Simulation summary

Crystal, Space group, System, Method, Remark, Result
non-crystalline Ga-Zn oxide of metal composition Ga:Zn = 1:2, -, "O atom (bonded to 1 Ga and 3 Zn; 3.88 Å from the defect) at interstitial H (charge -1; as H on metal; nearest metals Zn at 1.7 Å, Zn at 1.8 Å, Zn at 1.9 Å, Zn at 2.6 Å and Zn at 3.3 Å)", r2SCAN, "not checked against measurements; a learned potential made the glass; usually not the lowest form at this charge; without the cell's charged background, about 0.2 eV higher per unit of positive charge; with the core hole its sign may differ", "initial-state O 1s core-level binding energy shift relative to the O average in the defect-free film 0.44 eV; O 1s binding energy shift in the initial-state approximation, relative to the same atom without the defect 0.02 eV"
"aqueous conversion of [Hf(C3H2O4)2(OH)(H2O)2]⁻ (pentagonal bipyramidal, singlet, ligand bound by 4 carboxyl O) to [Hf(C3H2O4)2(OH)(H2O)]⁻ (octahedral, singlet, ligand bound by 4 carboxyl O)", -, "balanced by liquid water; ligand, in any protonation state: malonate", LC-ωPBE-D3(BJ)/SMD//B3LYP-D4 with no outer waters, not checked against measurements, change in standard Gibbs free energy at 25 °C -6.6 kJ mol⁻¹
amorphous In-Ga-Zn oxide (In:Ga:Zn = 2:1:3), -, "In atom (neighbours O at 2.08, 2.09, 2.11, 2.19 and 2.21 Å; nearest metal Zn at 2.94 Å), defect-free, quenched sample 7", LAK ΔSCF on r²SCAN geometries, not checked against measurements; a learned potential made the glass, "In 3d chemical shift in binding energy, referenced to the average of all In sites in the defect-free film -0.34 eV"
amorphous InGaZnO_x (In/Ga/Zn molar ratio 1/4/1), -, "Zn atom (bonded to 5 O; to 4 O without the defect; 2.47 Å from the defect) at interstitial H (charge -1; as a hydroxyl; nearest metals Ga at 2.5 Å, Zn at 2.5 Å, Ga at 2.5 Å, Ga at 2.5 Å and Ga at 2.7 Å)", LAK on r²SCAN geometries, "such values missed their lab check; a learned potential made the glass; metals trap two of the electrons, and in HSE06 such forms are almost never as stable as charge +1; includes a lasting rearrangement of the glass", C_Q(⁶⁷Zn) -15.2 MHz
"bare, unpassivated (10-10) AlN", -, "surface N atom (bonded to 3 Al, and to Si of the adsorbate; 0.1 Å above the adsorbate-free surface's top heavy atom) beside intact adsorbed SiHCl3, surface concentration Γ = 1.08 nm⁻²", r²SCAN+rVV10, "partly dissociated, with a bond stretched by over 18%; at best metastable, as a reacted form is lower", minimum bond distance r_min(N–Al) 1.94 Å; longest N-Al bond distance 1.95 Å; N–Si(ads) bond length 1.72 Å
CF2 adsorbed on α-cristobalite SiO2(101) with 4.9 Si-H per nm², -, "coverage 0.61 per nm², reacted: CHF2 (with H from the surface, on Si)", rev-vdW-DF2//r²SCAN+rVV10, not checked against measurements; other products may be lower, "ΔE_ads, reactive, from the gas phase (exothermic < 0) -2.56 eV"
H_i in a-SnO2, -, mean over 3 sites with 3 Sn around the hydroxyl's O, HSE06, a learned potential made the glass; not checked against measurements, "minimum one-hop energy barrier, proton to another O atom, q = +1 0.68 eV"
hexagonal GeO2, -, "Al replacing Ge, charge 0, spin 1/2, about C1 symmetry, nucleus: Al with 4 O at 1.70 to 1.87 Å, part of the defect, 1.87 Å from the atom with the most spin", r²SCAN on HSE06 geometries, "HSE06, which gave the structure, may spread the hole too far; the isotropic part lacks core polarization", ²⁷Al Fermi contact coupling A_iso -26.6 MHz; ²⁷Al anisotropic hyperfine constant b (A∥ = a + 2b) 0.51 MHz
Mo, Im-3m, "W randomly substituted for Mo, 12.0 defects per 100 lattice sites", PBEsol, -, D_calc 11.6 g/cc; volumetric strain with respect to the ideal crystal with an equal number of sites (error bar of at least 0.5 percentage points) 0.2 %
fragmentation of adsorbed Al(CH3)2 into Al(CH3) and CH3 adspecies on Al-terminated NiAl(100), -, -, rev-vdW-DF2, -, "stretched Al-C bond length in the TS geometry (bond breaking) 2.98 Å; transition-state imaginary-mode wavenumber with immobile slab atoms, sign dropped 32 cm⁻¹; ZPE correction to the forward barrier 0.00 eV"
HfZrO4, Pc, "Al on Hf's site next to F on O's site, polar orthorhombic phase, Hf and Zr in alternate (001) planes, charge +1, spin 1/2, on the O site with 2 Hf and 1 Zr at a mean 2.11 Å, about C1 symmetry, nucleus: O with 1 Al at 1.88 Å and 2 Zr at 2.05 to 2.22 Å, 2.65 Å from the atom with the most spin", HSE06, "a lower, rearranged state exists; the sign means little, as η is near 1", ¹⁷O nuclear quadrupole coupling e²Qq/h 2.07 MHz; η_EFG 0.94
H_i near the interfaces of the HfO2/SiO2/Si(001) stack, -, "depth 1.4 Å in a-SiO2 from interface 1, top Si(001) face/SiO2, binds to 2 Si in charge state +1 and to 1 Si in charge state -1", TASK, one site in one model; its rebonding leaves an atom further out short of a bond; its depth differs with its charge; the same calculation in HSE06 missed its lab check, "effective correlation energy U (negative for negative-U behavior), charge state 0 0.53 eV"